Simulation summary

DFT-r2SCAN run on Li6UO6 (R-3m), +2% strain applied along the [1-100] axis finished: static k value = 6.7
DFT-r2SCAN run on Cs2MoI3Br3 (P-3m1) finished: magnetization M = 0.22 Bohr magnetons per atom
SevenNet-0 (machine-learned potential) run on Li3MgCr2Pd18 (I4mm) (remark: not the ground state) finished: formation energy = -0.28 eV atom⁻¹
r2SCAN+D3(BJ) run on TiSHCl (R3m), (0001) in-plane biaxial strain of +0.8% finished: CBM effective mass = 1.83 m_e
DFT-HSE06 run on Pb5SnTe6 (C2/m) finished: computed E_g = 0.91 eV
WC run on Nb12AlSi5C6 (P-62m) finished: mean density of states in a window of roughly ±0.4 eV centred on E_F = 0.395 states/eV per atom
DFT-r2SCAN run on α-AgGaO2 (R-3m), +1.5% biaxial strain in the (0001) plane finished: CBM effective mass = 0.34 m_e
DFT-r2SCAN run on Ti2Rh3 (Immm) finished: computed E_g = 0.00 eV
DFT-HSE06 run on Mg3Ga2O6 (R3m) finished: volume per atom = 11.0 A^3/atom
MEAM (force field) run on MnFe3Co (I4mm) finished: stiffness matrix element C44 = 122.3 GPa, Poisson's ratio (Hill) = 0.305, longitudinal acoustic velocity (polycrystalline average) = 5.976 km s⁻¹, polycrystalline shear wave velocity = 3.165 km s⁻¹, Debye temperature from elastic wave velocities = 462.8 K
DFT (LDA) run on Mg5Zr3 (I4/mmm), (001) in-plane biaxial strain of -4.5% finished: mean density of states in a window of roughly ±0.2 eV centred on E_F = 0.869 states/eV per atom
DFT-PBEsol run on Ga2InNAs2 (P3m1) finished: computed E_g = 0.00 eV